First-principles data

## Ti3Sn2S5Se5 (space group P3m1)
r²SCAN+D3(BJ) results
a-axis lattice constant: 3.592 Å
unit-cell edge length c: 29.82 Å
density: 4.665 g/cc
mean nearest-neighbour distance: 2.535 Å
distance from tin to the closest atom in its first coordination shell: 2.553 Å
distance from Sn to its farthest first-shell neighbor: 2.648 Å

## Pb2GeSSe2 (space group Imm2)
LDA results
remark: doubtful: it includes the strain energy of another functional's geometry
E_f: -0.40 eV/atom